Mo2CrRuN4 (space group P-3m1), Cl substituting for N (next to 3 Mo and 3 Ru), 1 in 16 by HSE06 hybrid DFT -> substitutional energy -2.20 eV
InAl4Sb5 (space group I-4m2), neutral Al interstitial, 30-atom cell, from the pure elements by GGA-PBEsol -> defect formation enthalpy ΔH_f 1.96 eV
Sr2ScBiO6 (space group P21/c) by GGA-PBEsol (remark: without LO-TO splitting) -> top zone-centre optical mode 676 cm-1
Zr₃Pd₄ (space group R-3), zinc atom occupying a palladium lattice site (site 2 of 3), 1 in every 16 substituted by r2SCAN+SOC (remark: doubtful: it includes the strain energy of another functional's geometry) -> substitutional energy 0.87 eV
NiCu2 (space group P-3m1), (0001) surface, 12.2 Å film by DFT-LDA (remark: doubtful: it includes the strain energy of another functional's geometry) -> surface energy σ 1.88 J/m^2
tolbachite (copper(II) chloride), 2D form, 5-layer stack by DFT-LDA -> magnetic moment per atom 0.01 Bohr magnetons per atom
CdSiP2 (space group I-42d), Mn substituting for Si, 1 in 10 by r2SCAN meta-GGA -> unit-cell parameter a 5.686 Å, lattice parameter c 10.56 Å, doped-site bond distance d_avg, averaged over the 4 nearest neighbours 2.306 Å, relative variation of the volume per atom 0.472 %
gahnite (zinc aluminate), hafnium atom occupying an aluminum lattice site, 1 in every 16 substituted by SevenNet-0 (machine-learned potential) -> substitutional energy 0.12 eV
tau-MnAl (space group P4/mmm) by HSE06 hybrid DFT -> density of states within about 0.4 eV of the Fermi energy 0.381 states/eV per atom, spin polarization near E_F -44.11 %, max. atomic spin moment m_s 3.885 Bohr magnetons [observed: MnAl (τ, P4/mmm): ordered moment 1.94 μB (for Mn)]
InAsS₃, neutral arsenic-on-sulfur antisite defect (next to 2 As and 1 In) in a sheet, 20-site supercell by DFT-LDA -> computed widest gap in the density of states around E_F 0.976 eV, computed energy of the lowest unoccupied state relative to the highest occupied state 0.000 eV
Zn₃Se₂Te (space group I-4m2), arsenic atom occupying a selenium lattice site, 1 in every 10 substituted by vdW-DF3-opt2 -> computed widest gap in the density of states around E_F 0.867 eV, computed energy of the lowest unoccupied state relative to the highest occupied state 0.000 eV
HfAuAl (10-10) (space group P-62m), slab thickness = 17.5 Å by v2-sregTM -> computed band gap E_g 0.00 eV
Zr₆C₃N₂ (space group C2/m), neutral carbon monovacancy (site 1 of 2), 33-site supercell by HSE06 hybrid DFT -> density of states within about 0.4 eV of the Fermi energy 0.304 states/eV per atom
Ga2Al3P4As (space group Imm2), (010) surface, 5.8 Å film by GGA-PBEsol -> VBM depth below vacuum 5.48 eV
YRhAl₅ (space group P4/mmm), neutral helium interstitial, 56-site supercell by HSE06 hybrid DFT (remark: doubtful) -> density of states within about 0.4 eV of the Fermi energy 0.198 states/eV per atom
Sc₂ZnO₄ (space group R3m), nitrogen atom occupying an oxygen lattice site (site 2 of 4), 1 in every 16 substituted by r2SCAN+rVV10 -> substitutional energy 5.72 eV